{"formula": "gaseous N2F4", "case": "name: tetrafluorohydrazine", "xc": "ωB97M-V//ωB97X-D3(BJ)", "energy of the relaxed cation relative to the cation at the neutral geometry [eV]": -1.31}
{"formula": "defect complex of Al_Ga and F near the interface of amorphous Al2O3 on amorphous InGaZnO4", "case": "0.4 angstroms inside the InGaZnO4 (amorphous) from interface 1", "xc": "DFT-HSE06", "remark": "one site in one model; the glass itself may hold the carrier; includes a wider rearrangement of the stack; this method missed its lab check", "E(+2/-1) − EV, with EV of amorphous InGaZnO4 [eV]": 1.72}